Simulation summary

SrAuSi2P3 (space group P21/m) | HISS | incompressibility: 46 GPa